According to PBE0, In5Al2As6Sb (Cm) has a calculated maximum gap around the Fermi energy of 1.166 eV and a calculated HOMO-LUMO gap of 1.166 eV.
According to DD-r2SCANH, CsNaPbF₆ (P312, trigonal) has a calculated maximum gap around the Fermi energy of 9.728 eV and a calculated HOMO-LUMO gap of 9.728 eV.
According to r2SCAN, the (101̄0) surface plane of Mg₃Y₂Cu (P6₃/mmc, hexagonal) (15.2 Å thick film) has an electron work function of 3.3 eV.
At the optB86b-vdW level, the (112̄0) surface plane of LaZrPd₂Sb₂ (P3̄m1, trigonal) (9.1 Å thick film) shows an electron work function of 3.8 eV.
At the r2SCAN level, neutral Se_Zr (next to 1 S, 4 Se and 1 Te) in a sheet of Zr₃S₂Se₃Te (27-atom supercell, referenced to the pure elements) shows an E_f of 5.6 eV.
At the r2SCAN+D3(BJ)-ATM+SOC level, Rb3LaCl6 (C2/m) (remark: doubtful: it includes the strain energy of another functional's geometry) shows a formation energy of -2.5 eV per atom.
According to PBEsol+DMFT, RuAg2Zn5 (Fmmm) has a maximum dynamically screened moment of a d shell in the paramagnetic state of 0.132 μB and a maximum instantaneous local moment of a d shell of 1.309 μB.
According to LDA, the (001) surface plane of YNbSi (P4/nmm, tetragonal) (15.4 Å thick film) has an average DOS within approximately ±0.2 eV of the Fermi level of 0.855 states/eV per atom.
At the PBEsol level, SrLaCu2Ga12 (I4/mmm) shows a formation energy of -0.4 eV per atom.
At the HSE06 level, the (11-20) surface of TiIr2RhAl4 (R-3m) (6.4 Å film) (remark: not the ground state) shows an electron work function of 4.8 eV.
According to HISS, palladium-site vanadium in kotulskite (palladium monotelluride) (P6₃/mmc, hexagonal) (1 out of 16) has a M_tot per cell of 3.166 μB and a max. atomic spin moment ms of 2.716 μB.
At the r2SCAN level, Zn_Pd (site 1 of 4) in Ca₂Pd₉Bi (P4/mmm, tetragonal) (1 out of 18) shows an average DOS within approximately ±0.4 eV of the Fermi level of 0.537 states/eV per atom.
At the HSE06 level, neutral P_Fe in Nb₄FeP (P4/mcc, tetragonal) (24-atom supercell, referenced to the pure elements) (remark: doubtful: it includes the strain energy of another functional's geometry) shows an E_f of -4.8 eV.
According to r2SCAN, B1 neodymium monophosphide has a max. atomic spin moment ms of 3.037 μB. Experiment gives it an ordered moment of 1.8 μB (cubic, for Nd, 4.2 K).
At the HISS level, the (112̄0) surface plane of Cd₂Zn₃STe₄ (R3m, rhombohedral) (6.5 Å thick film) (remark: doubtful: it includes the strain energy of another functional's geometry) shows an E_surf of 0.2 J m-2.
At the HLE17 level, Cl substituting for O (site 1 of 2) in Na3Ca2TaO6 (Fddd) (1 in 12) shows a M_tot per cell of 0.994 μB.
At the PBEsol level, CaMg2Al2N4 (Cm) shows a median optical transition energy E_med of 6.513 eV.
According to HSE06, Fe_Si in trinickel silicide (Pm3̄m, cubic) (1 out of 8) has an average DOS within approximately ±0.4 eV of the Fermi level of 0.215 states/eV per atom, a spin polarization ratio near the Fermi energy of 45.30 %, a M_tot per cell of 11.65 μB and a max. atomic spin moment ms of 3.517 μB.
At the r2SCAN level, neutral Va_Al (next to 8 Al, 1 Nb and 3 Ti) in TiNbAl₆ (C2/m, monoclinic) (calculated in a cell of 24 atoms) shows an average DOS within approximately ±0.4 eV of the Fermi level of 0.447 states/eV per atom.
According to r2SCAN+D4, the (100) surface of AgHg2BSe4 (I-4) (11.5 Å film) has an E_vac − E_VBM of 5.7 eV.
According to r2SCAN+SOC, neutral Cᵢ in PtAgCuAl₉ (P4mm, tetragonal) (48-atom supercell, referenced to the pure elements) (remark: doubtful: it includes the strain energy of another functional's geometry) has an E_f of 1.2 eV.
At the HSE06 level, neutral Va_Cu (next to 4 Al and 8 Pt) in Pt₃Cu₂Al₃ (P4mm, tetragonal) (calculated in a cell of 32 atoms) shows an average DOS within approximately ±0.4 eV of the Fermi level of 0.289 states/eV per atom.
According to HSE06, Zn substituting for Mg (4-fold site) in Mg9Si5 (P63/m) (1 in 18) has an average DOS within approximately ±0.4 eV of the Fermi level of 0.046 states/eV per atom.
According to BEEF-vdW, neutral Va_Pb (site 1 of 4) in Pb₆SeTe₅ (Pmmm, orthorhombic) (24-atom supercell, referenced to the pure elements) (remark: doubtful: it includes the strain energy of another functional's geometry) has an E_f of 2.1 eV.